| crystal | space group | method | Abbe value |
|---|---|---|---|
| CsRbCl2F2 | I4mm | r2SCAN shifted to the HSE06 gap | 24 |
| monoclinic CsCl₄F | No. 12 | r2SCAN+rVV10 shifted to the HSE06 gap | 18 |
| triclinic ZnIBr₂ | No. 1 | r2SCAN+rVV10 shifted to the HSE06 gap | 12 |
| monoclinic CsKCl₆ | No. 10 | r2SCAN+rVV10 shifted to the HSE06 gap | 15 |
| monoclinic SbNS₂F₆ | No. 12 | r2SCAN+rVV10 shifted to the HSE06 gap | 7.9 |
| hexagonal RbIBr₂ | No. 194 | r2SCAN+rVV10 shifted to the HSE06 gap | 12 |
| triclinic C₁₄H₁₄N₂S₃ | No. 2 | r2SCAN+rVV10 shifted to the HSE06 gap | 7.0 |
| K2PdF5 | P4/mmm | r2SCAN shifted to the HSE06 gap | 2.7 |
| triclinic C₃₆H₄₄ | No. 2 | r2SCAN+rVV10 shifted to the HSE06 gap | 7.0 |
| C7H2BrF4NO | P-1 | r2SCAN+rVV10 shifted to the HSE06 gap | 13 |
| monoclinic KAgBeF₅ | No. 15 | r2SCAN shifted to the HSE06 gap | 5.5 |
| triclinic C₁₀H₁₆Cl₂N₄O₃ | No. 2 | r2SCAN+rVV10 shifted to the HSE06 gap | 11 |
| C9H6O | P212121 | r2SCAN+rVV10 shifted to the HSE06 gap | 11 |
| triclinic C₂₄H₂₄N₁₀O₈Zn | No. 2 | r2SCAN+rVV10 shifted to the HSE06 gap | 11 |
| rhombohedral Cr₂(CN₂)₃ | No. 167 | r2SCAN shifted to the HSE06 gap | 8.3 |
| monoclinic ZnPtF₅ | No. 15 | r2SCAN shifted to the HSE06 gap | 3.3 |